LC-ωPBE-D3(BJ)/SMD//B3LYP-D4 run on the aqueous cleavage of the B-N bond of B(NH2)2-NHB(NH2)2 (a cluster model of boron nitride) by HF with H3O⁺, 3 further explicit waters, etchant at 1 mol/L, its parts already together, associative path (remark: this method missed its lab check) finished: ΔG_IM4 relative to the sum of the isolated reactants (adduct, T = 25 °C) = -83.7 kJ mol⁻¹, G(TS5, B–N cleavage) − G(separated reactants) at 25 °C = -22.9 kJ mol⁻¹, ΔG_PC relative to isolated reactants (T = 25 °C) = -138.4 kJ mol⁻¹
r2SCAN+rVV10 + harmonic transition-state theory on rescaled r2SCAN geometries and vibrations run on NNb (No. 187), interstitial fluorine diffusion, in the fastest direction, along [001], under 1 bar of F2, as if the solution stayed dilute and no compound formed (remark: not checked against measurements) finished: log10 permeability in atoms/(m·s) at 100 °C = -29.0, log10 permeability in atoms/(m·s) at 400 °C = -8.1, log10 permeability in atoms/(m·s) at 800 °C = 1.6
rev-vdW-DF2 run on reaction AlH3(N(CH3)3)* → AlH3* + N(CH3)3* on Al-terminated Al3Ti(110) precovered with 10.0 Cl per nm², 1.4 nm² cell (remark: the layer has a lower arrangement that the search missed; the barrier may be too high, as the path starts above the reactants' lowest state; the saddle has no imaginary mode on a rigid slab; the surface itself rearranges; the layer rearranges into a higher form than its reference, and a lower one may exist; may include a further rebuilding of the surface) finished: d(Al–N) at the transition state for the bond being cleaved = 3.04 Å, transition-state net Bader charge of the adsorbate = -0.32 e, ZPE correction to the forward barrier = 0.00 eV
r2SCAN meta-GGA run on Li interstitial in a-Ta39Al14N47, relaxed from the largest voids, mean over sites (remark: this method missed its lab check; a learned potential made the glass; other atoms move most in some hops; single hops understate the barrier to diffusion) finished: migration barrier of the lowest-energy single hop, relative to its starting site = 1.31 eV, transition-state solution energy for the easiest hop, relative to bulk lithium = 1.01 eV
r2SCAN meta-GGA run on added Sc atom in a-SiN:H (H content 20 at.%), charge +3, mean over cells' lowest sites (remark: this method missed its lab check; the glass is a bond-switching model) finished: distance between Sc and the closest atom = 2.15 Å
RPBE + harmonic transition-state theory on rescaled r2SCAN geometries and vibrations run on Nb2N (P-31m), F migration by the interstitial mechanism, in the fastest direction, within the (001) plane (remark: not checked against measurements; the barrier for three-dimensional diffusion is at rougher settings; one hop wasn't confirmed by a DFT saddle, so a barrier may be higher) finished: log10 of the diffusion coefficient in m²/s at 100 °C = -13.5, log10 of the diffusion coefficient in m²/s at 400 °C = -10.5, log10 of the diffusion coefficient in m²/s at 800 °C = -9.1, Arrhenius activation energy E_a of diffusion at 400 °C = 0.50 eV, log10 of the diffusion pre-exponential factor D_0 (m²/s) at 400 °C = -6.7
r2SCAN+rVV10 with PBEsol's Born charges and ε∞ run on anatase TiO2 co-doped with 1 Sb on Ti and 1 N on O sites per 16 formula units, lowest arrangement found, stress-free, space group Pm, the ideal anatase cell's axes a ≤ b, single domain at 0 K and fixed strain (remark: this method missed its lab check) finished: average static dielectric constant = 43.6, static dielectric constant along a = 51.4, static permittivity ε_b = 53.1, static relative permittivity along the c axis = 26.2
r2SCAN with semicore states run on a-GaZnO (Ga:Zn = 1:2), Zn atom (bonded to 4 O at 1.88 to 2.10 Å) (the lower in coupling of 2 such), defect-free, quenched sample 7 (remark: such values missed their lab check; a learned potential made the glass) finished: ⁶⁷Zn quadrupolar coupling constant C_Q = 21.6 MHz
DFT (PBEsol) run on 1T-PtSe2-monolayer-supported Zn5 cluster, unreacted with the surface (remark: the same calculation in r2SCAN+rVV10 missed its lab check; the flat form isn't level) finished: energy of the heaped or upright form relative to the flat-lying form = 0.17 eV
r2SCAN+rVV10 on rev-vdW-DF2 geometries run on bare Pt(111), ordered monolayer of the sulfonic acid C8H18O3S (R-SO3H → RSO3* + ½ H2, R = octyl), 4.28 molecules per nm², 2 per cell (remark: not checked against measurements) finished: surface work function prior to functionalisation = 5.84 eV
r2SCAN meta-GGA run on P-doped ZnTe (F-43m, 5.6×10²⁰ cm⁻³, 3.12% of Te sites substituted), periodic array of neutral dopants, at the undoped r2SCAN+rVV10 lattice (remark: the same calculation in HSE06 missed its lab check) finished: Δm*_opt/m*_opt due to SOC (undoped host, rigid bands, same p) = 13 %
RPBE run on interstitial fluorine (F) at the coincident interface between N-terminated wurtzite AlN(000-1) and Al3Sc(111), one solute atom per 1.16 nm², matched at 4:13 surface cells, rotated by 13.9°, AlN strained by 3.2% and 3.2% (remark: not checked against measurements; an idealized interface, with no sites tried inside the AlN) finished: segregation energy at the most stable site, relative to an interstitial site in bulk Al3Sc (negative = favourable) = -2.09 eV
LAK on r2SCAN geometries run on α-Ga2O3 (R-3c) with Ce on 1.56% of the Ga sites (6.5×10²⁰ cm⁻³), periodic array of neutral dopants, at the undoped r2SCAN lattice, no spin-orbit coupling (remark: not checked against measurements; dopant states pin the Fermi level, so the carrier count is an estimate) finished: Ce-projected weight of the conduction-band edge = 0.7 %, minority-spin CBM minus majority-spin CBM = 0.004 eV
transition-state theory with Eckart tunneling on ωB97M-V//ωB97X-D3(BJ) run on the gas-phase protolysis SiH2Cl2 + CH3SH → SiH2ClSCH3 + HCl (remark: this method missed its lab check on rates; part of the path wasn't followed, so the barrier may be higher) finished: log10 P_rxn (per collision, T = 100 °C, high-pressure limit) = -18.9, log10 P_rxn (per collision, T = 200 °C, high-pressure limit) = -16.0, log10 P_rxn (per collision, T = 300 °C, high-pressure limit) = -14.0, log10 P_rxn (per collision, T = 400 °C, high-pressure limit) = -12.6
r2SCAN meta-GGA run on NiSi (No. 62), interstitial antimony diffusion, axes b < a < c finished: Bader charge on Sb at the saddle point = 0.35 e, local magnetic moment on Sb in the transition state = 0 μB, relaxation volume ΔV_rel at the transition state = 30.1 Å^3, closest Sb-Ni contact in the saddle-point configuration = 2.36 Å, closest Sb-Si contact in the saddle-point configuration = 2.57 Å
r2SCAN with a full core hole run on amorphous oxide with a metal composition of In:Ga:Zn = 2:1:3, O atom (neighbours Ga at 1.84 Å (which has 4 O), Zn at 1.87 Å (4 O), In at 2.19 Å (6 O); 2.65 Å from the defect) at an O vacancy (charge +2; the missing O was bonded to 2 In and 1 Zn; nearest metals In at 2.3 Å, In at 2.5 Å, Zn at 2.8 Å, Ga at 2.9 Å and Ga at 3.0 Å), 1 eV broadening, energy scale calibrated to ZnO's measured peak (remark: such values missed their lab check; a learned potential made the glass) finished: O K-edge absorption threshold (taken at a cross-section of 0.25 Mb) = 531.99 eV, intensity-weighted mean energy of the O K-edge absorption (528–548 eV) = 538.52 eV, energy position of peak 1 of 2 in the O K-edge X-ray absorption near-edge structure = 534.2 eV, O K-edge photoabsorption peak location (no. 2 of 2) = 545.1 eV